First-principles data

Crystal, Space group, Case, Functional, Result
PtNi3Si5, P3m1, "neutral Ni vacancy (next to 4 Si), 36-atom cell", DFT (LDA), density of states within about 0.4 eV of the Fermi energy 0.292 states/eV per atom
La₅Cu₂Bi, I4/mcm, -, optB88-vdW, density of states within about 0.4 eV of the Fermi energy 1.202 states/eV per atom
Cu₁₇In₂, R3̄m, -, DFT-r2SCAN, density of states within about 0.4 eV of the Fermi energy 0.332 states/eV per atom
NbRh, P4/mmm, "Na substituting for Nb, 1 in 16", DFT-PBEsol, density of states within about 0.4 eV of the Fermi energy 0.852 states/eV per atom
ordered Cs₀.₅Rb₀.₅CdSb₀.₅As₀.₅, P1, -, DFT-PBEsol, density of states within about 0.4 eV of the Fermi energy 0.092 states/eV per atom
CoNi₅Cu₄, P4/mmm, "Zn-for-Cu substitution (Zn_Cu) (site 2 of 2), Zn doping level: 12.5%", DFT-PBEsol, density of states within about 0.4 eV of the Fermi energy 1.173 states/eV per atom; DOS spin polarization near E_F -21.25 %; net spin magnetic moment per cell 5.516 μB; maximum site-projected spin moment 1.704 μB
TaSn₂, P3₁12, "neutral interstitial O atom (Oᵢ), periodic cell with 27 atoms", DFT-r2SCAN, density of states within about 0.4 eV of the Fermi energy 0.379 states/eV per atom
ScPd₂Cu, P4/mmm, "Ag-for-Cu substitution (Ag_Cu), sublattice concentration 1/8", r2SCAN+rVV10, density of states within about 0.4 eV of the Fermi energy 0.366 states/eV per atom